Computed values

monoclinic (NH4)2Mn(SO4)F3 (#14) | r²SCAN+U+rVV10 | magnetic moment: 0.00 μ_B/atom
Zn3MnTe4 (P-43m) | r²SCAN+rVV10 | magnetic moment: 0.00 μ_B/atom
rhombohedral Cs2NaV3F12 (#148) | r²SCAN+U | magnetic moment: 0.33 μ_B/atom
orthorhombic V5Fe5Si6 (#38) | r2SCAN | magnetic moment: 0.30 μ_B/atom
K4NpO2(SO4)2Cl (P2/c) | r²SCAN+U | magnetic moment: 0.11 μ_B/atom
Ti3Ni2Ru (P4/mmm) | r2SCAN | magnetic moment: 0.00 μ_B/atom
monoclinic Ba2GaSn (#11) | r2SCAN | magnetic moment: 0.00 μ_B/atom
orthorhombic Tl2MgFeF6 (#71) | r²SCAN+U | magnetic moment: 0.00 μ_B/atom